LiSbF6(10-10) slab [R-3], 4.5 Å thick; HISS+SOC (remark: doubtful: it includes the strain energy of another functional's geometry); surface energy 1.65 J/m²
ordered Cd0.25Hg0.75S0.5Te0.5(11-20) slab [R3m], 8.7 Å thick; r2SCAN; surface energy 0.12 J/m²
CuBi2O4(1 0 0) slab [I4/mmm], 9.8 Å thick; LDA (remark: doubtful: it includes the strain energy of another functional's geometry); surface energy 1.07 J/m²
CoCaSi(1 0 0) slab [P4/nmm], 9.7 Å thick; PET-OMat-S (machine-learned potential); surface energy 1.08 J/m²